DFT-PBEsol gives tetragonal MoSiW2 (#131) a lowest optical-branch frequency at the BZ center (negative for an imaginary mode) of 111.9 cm⁻¹, a phonon-limited basal-plane resistivity at 300 K of 13.71 uOhm cm, a phonon contribution to the c-axis resistivity at 300 K of 13.51 uOhm cm, an EPC constant λ of 0.438 and an electron mean free path (EMFP) at 300 K of 7.375 nm.

DFT-PBEsol predicts that rhombohedral CdS3SeZn3 (#160) (applied [0001]–[11-20] shear of +3%) has a lowest optical-branch frequency at the BZ center (negative for an imaginary mode) of 40.82 cm⁻¹.

N12 gives cubic AuPt7 (#225) a lowest optical-branch frequency at the BZ center (negative for an imaginary mode) of 79.34 cm⁻¹.

DFT (r2SCAN) predicts that rhombohedral F6NiSr (#166) (at 16 gigapascals) has a lowest optical-branch frequency at the BZ center (negative for an imaginary mode) of -117.2 cm⁻¹.

PET-MAD-S 1.6 (machine-learned potential) gives MgCd4S5 (R3m) (-3.6% biaxial strain in the (11-20) plane) a lowest optical-branch frequency at the BZ center (negative for an imaginary mode) of 26.98 cm⁻¹.

N12 gives rhombohedral H6Li2MgZn (#146) (at 3 gigapascals) a lowest optical-branch frequency at the BZ center (negative for an imaginary mode) of 156.3 cm⁻¹, a ⟨ε_∞⟩ of 4.777, a long-wavelength index of refraction (isotropic average) of 2.186 and an extraordinary minus ordinary refractive index of 0.029.

SevenNet-0 (machine-learned potential) predicts that Au3GaBi2 (I4/mmm) (on the lattice of Au3SnBi2) has a lowest optical-branch frequency at the BZ center (negative for an imaginary mode) of -30.91 cm⁻¹.

DFT-PBEsol predicts that La2AlGa (Amm2) has a lowest optical-branch frequency at the BZ center (negative for an imaginary mode) of 70.07 cm⁻¹.